{"formula": "silanol-terminated α-quartz SiO₂(0001) slab (geminal SiOH: 9.7 nm⁻²)", "case": "C atom (in a molecule with no bond to the surface; bonded to 3 H and N; one of 2 alike) of intact adsorbed HNMe2, coverage 0.70 per nm²", "xc": "PBEsol ΔSCF on r2SCAN+rVV10 geometries", "remark": "its lab check passed, but had no case like this", "core-level C 1s binding energy (from the vacuum level of the adsorbate-free surface, calibrated to one measured line) [eV]": 292.28}
{"formula": "bare Ru(0001)", "case": "C atom (in CH3; bonded to 3 H, and to 3 Ru of the surface) of reacted AlMe2Cl (split into CH3Al (on Ru), CH3 (on Ru) and Cl (on Ru)), coverage 0.99 per nm²", "xc": "PBEsol ΔSCF on r2SCAN+rVV10 geometries", "remark": "its lab check passed, but had no case like this; other products may be lower", "core-level C 1s binding energy (from the Fermi level, calibrated to one measured line) [eV]": 284.24}
{"formula": "(2×2)-O_fcc/Ir(111) at θ_O = 0.25", "case": "C atom (bonded to H and 2 C; C-C 1.38 to 1.48 Å) of intact adsorbed MgCp2, coverage 0.98 per nm²", "xc": "PBEsol ΔSCF on r2SCAN+rVV10 geometries", "remark": "its lab check passed, but had no case like this; partly dissociated, with a bond stretched by over 18%", "core-level C 1s binding energy (from the Fermi level, calibrated to one measured line) [eV]": 283.82}
{"formula": "clean α-Al₂O₃(0001) surface", "case": "C atom (in C2H3O2; bonded to 3 H and C) of reacted acetic acid (split into C2H3O2 (on Al) and H (on O)), coverage 0.73 per nm²", "xc": "r2SCAN ΔSCF on r2SCAN+rVV10 geometries", "remark": "other products may be lower", "core-level C 1s binding energy (from the vacuum level of the adsorbate-free surface, calibrated to one measured line) [eV]": 290.67}
{"formula": "2×1-reconstructed Si(100) slab with both atoms of every dimer singly H-terminated", "case": "C atom (in C10H14IrO4; bonded to O and 2 C; one of 4 alike) of the adsorbed product of the step Si-H* + Ir(acac)3 → Si-Ir(acac)2* + Hacac, coverage 0.85 per nm²", "xc": "PBEsol ΔSCF on r2SCAN+rVV10 geometries", "remark": "its lab check passed, but had no case like this; the product may have lower forms; less sure, as electrons probably drifted into a level that the hole pulls down", "core-level C 1s binding energy (from the vacuum level of the adsorbate-free surface, calibrated to one measured line) [eV]": 291.28}
{"formula": "bare monoclinic HfO2(-111)", "case": "C atom (bonded to 3 H and C) of intact adsorbed EtOH, coverage 0.76 per nm²", "xc": "PBEsol ΔSCF on r2SCAN+rVV10 geometries", "remark": "its lab check passed, but had no case like this", "core-level C 1s binding energy (from the vacuum level of the adsorbate-free surface, calibrated to one measured line) [eV]": 290.42}
{"formula": "bare Mo(110)", "case": "C atom (in CO; bonded to O, and to 3 Mo of the surface) of the adsorbed product of the step Ru(dmbd)(CO)3 → Ru(dmbd)(CO)2* + CO* (dmbd = 2,3-dimethylbutadiene), coverage 0.89 per nm²", "xc": "r2SCAN ΔSCF on r2SCAN+rVV10 geometries", "remark": "its lab check passed, but had no case like this; the product may have lower forms", "core-level C 1s binding energy (from the Fermi level, calibrated to one measured line) [eV]": 284.45}